Calculated properties

Rb3GdBr6 (C2) by hybrid DFT (HSE06) -> calculated energy band gap 5.6 eV
Ba3H5I (P-6m2) by hybrid DFT (HSE06) -> calculated smallest direct gap 3.57 eV
Ti6CN2 (P42/mnm), (101) surface by DFT (r2SCAN) -> work function Φ 3.1 eV
Mg3As2 (Ia-3) by G₀W₀@r2SCAN (with r2SCAN's spin-orbit coupling added) -> calculated G0W0+SOC direct band gap 2.46 eV, calculated energy of the minimum direct gap above Eg in G₀W₀ with SO coupling 0.00 eV
Ba3Sc2O5F2 (I4/mmm) by DFT (r2SCAN) -> E_f -3.7 eV per atom
Fe5Ni6Ge (Immm), (1 0 0) slab by DFT (r2SCAN) -> surface energy σ 2.3 J m-2
Ni2ZnSi2 (P-3m1), (10-10) slab, spin-unpolarized by DFT (r2SCAN) -> surface energy σ 1.5 J m-2
Cu2CdSnTe3S (Cm), (0 0 1) slab by r2SCAN+rVV10 -> surface energy σ 0.4 J m-2
Hf2Ta2C3 (R-3m), (10-17) slab by DFT (r2SCAN) -> adsorption energy of intact H2O (r²SCAN) -0.81 eV
Ba4SbCl5 (Pmn21) by hybrid DFT (HSE06) -> calculated energy band gap 1.7 eV
MgCdZn2Te4 (I-4) by r2SCAN+rVV10 -> average volume per atom 31 A^3/atom
Hf5TaC4 (C2/m) by DFT (r2SCAN) -> ρ 12.90 g cm⁻³, formation energy ΔEcp relative to the most competing phases 102 meV atom⁻¹, E_coh per atom 7.84 eV per atom, DOS at the Fermi level 0.50 per eV per atom